DFT results

Crystal & Symmetry & Theory & Remark & Net magnetic moment [μB/atom] \\
\hline
KLi$_2$As & Pmmn & hybrid DFT (HSE06) & - & 0.00 \\
HfTaVO6 & P312 & DFT-PBE & - & 0.00 \\
Ca2MnAlO5 & Ima2 & r2SCAN+U & - & 0.44 \\
RbPt$_2$CdIn & I$\bar{4}$m2 & DFT (r2SCAN) & - & 0.00 \\
Ge3As3Te2 & R-3m & r2SCAN+rVV10 & - & 0.00 \\
Fe$_3$CoB$_2$ & Cmcm & DFT (r2SCAN) & - & 1.37 \\
LiSr(O$_2$)$_3$ & Pm$\bar{3}$ & DFT-PBE & - & 0.38 \\
La$_2$CoAlO$_6$ & Fm$\bar{3}$m & r2SCAN+U & - & 0.00 \\
BaLaFe$_7$ & R$\bar{3}$m & DFT (r2SCAN) & - & 1.92 \\
VF$_2$ & Pbcn & r2SCAN+U & - & 0.00 \\
Cs$_3$Ag$_3$As$_2$ & R$\bar{3}$m & DFT (r2SCAN) & - & 0.00 \\
Ac$_3$BiFe$_4$O$_{12}$ & Pm & r2SCAN+U & - & 0.00 \\
HfNiSn & P$\bar{6}$2c & DFT-PBE & - & 0.00 \\
MnRhAl$_2$ & I4/mmm & DFT (r2SCAN) & - & 0.00 \\
Tl$_3$TiTe$_5$ & P6$_3$/mcm & r2SCAN+rVV10 & the magnetic order is undecided & 0.11 \\
Li$_3$Cr$_4$O$_8$ & R$\bar{3}$m & r2SCAN+U & - & 0.00 \\